Simulation summary

According to DD-RSH-CAM, a Pb_Zr center in zircon-type ZrSiO4 (remark: this charge state isn't settled) has a nearest-neighbour Pb–O distance, charge state -2 of 2.35 angstrom and a Pb dopant offset from the lattice site at q = -2 of 0.00 angstrom.